Q: What does r2SCAN+rVV10 give for Cl2 adsorbed on Si0.5Ge0.5(100)-(2×1), with one Cl on each dimer atom (coverage 0.82 per nm², intact) (remark: one random arrangement of the alloy; at best metastable, as a reacted form is lower in r2SCAN+rVV10)?
A: The shortest nonbonded distance from adsorbate Cl to surface Cl is 3.07 Å and the largest change in Cl-Cl bond length on adsorption is 0.011 Å.

Q: What does r2SCAN+rVV10 give for SiCl4 adsorbed on Cu(100), with half a layer of Cl in fourfold hollows (c(2×2)) (adsorbed without dissociation, 0.99/nm²)?
A: The shortest nonbonded distance from adsorbate Cl to surface Cl is 3.60 Å and the largest change in Si-Cl bond length on adsorption is 0.002 Å.